tetragonal Y2MgSn2 (space group P4/mbm) by r²SCAN -> mean imaginary dielectric constant ε₂ due to interband transitions at wavelengths of 800 to 2500 nm 20
tetragonal LaMg2Ir2 (space group I4/mmm) by r²SCAN -> mean imaginary dielectric constant ε₂ due to interband transitions at wavelengths of 800 to 2500 nm 22
tetragonal BaTa4O6 (space group P4/mmm) by r²SCAN -> mean imaginary dielectric constant ε₂ due to interband transitions at wavelengths of 800 to 2500 nm 4.7
hexagonal Y2Pd6Sb3 (space group P-62m) by r²SCAN -> mean imaginary dielectric constant ε₂ due to interband transitions at wavelengths of 800 to 2500 nm 39
hexagonal ScMgZn (space group P6_3/mmc) by r²SCAN -> mean imaginary dielectric constant ε₂ due to interband transitions at wavelengths of 800 to 2500 nm 18
tetragonal Ag8Si (space group I4/mmm) by r²SCAN -> mean imaginary dielectric constant ε₂ due to interband transitions at wavelengths of 800 to 2500 nm 53
tetragonal Sc5CuZn4 (space group P4/mmm) by r²SCAN -> mean imaginary dielectric constant ε₂ due to interband transitions at wavelengths of 800 to 2500 nm 11
SrCu2P2 (space group P4/nmm) by r²SCAN -> mean imaginary dielectric constant ε₂ due to interband transitions at wavelengths of 800 to 2500 nm 16
trigonal In2Te3 (indium(III) telluride) (space group P-3m1) by r2SCAN+rVV10 -> mean imaginary dielectric constant ε₂ due to interband transitions at wavelengths of 800 to 2500 nm 3.6
cubic GdCu2In (space group Fm-3m) by r²SCAN -> mean imaginary dielectric constant ε₂ due to interband transitions at wavelengths of 800 to 2500 nm 26
TiCrSi (space group P-62m) by r²SCAN -> mean imaginary dielectric constant ε₂ due to interband transitions at wavelengths of 800 to 2500 nm 29
orthorhombic TaRhSi (space group Pnma) by r²SCAN -> mean imaginary dielectric constant ε₂ due to interband transitions at wavelengths of 800 to 2500 nm 32